Calculated properties

Task: estimate the revTPSS result for a chlorine substitutional on oxygen (Cl_O) (next to 1 Al and 3 Ga) in ScGaAl2O6 (P-3m1, trigonal) (16.7% Cl-doped) (remark: doubtful: the moment doesn't fit the electron count, so bands are partly filled on this k-mesh).
Answer: total spin moment per cell 0.531 Bohr magnetons and highest spin moment of any atom 0.226 Bohr magnetons

Task: estimate the DFT (PBEsol) result for a gallium substitutional on zinc (Ga_Zn) (site 1 of 4) in BeZn4S5 (R3m, rhombohedral) (1 in every 12 substituted) (remark: doubtful: the moment doesn't fit the electron count, so bands are partly filled on this k-mesh).
Answer: total spin moment per cell 0.875 Bohr magnetons and highest spin moment of any atom 0.209 Bohr magnetons

Q: What does DFT (PBEsol) give for a phosphorus substitutional on selenium (P_Se) (site 5 of 5) in MgZn5SSe5 (Pm, monoclinic) (1 in every 10 substituted) (remark: doubtful)?
A: The total spin moment per cell is 0.284 Bohr magnetons and the highest spin moment of any atom is 0.061 Bohr magnetons.

Task: estimate the TM result for Hf substituting for In in wolframite-type InVO4 (P2/c) (1 in 4).
Answer: total spin moment per cell 1 Bohr magnetons and highest spin moment of any atom 0.707 Bohr magnetons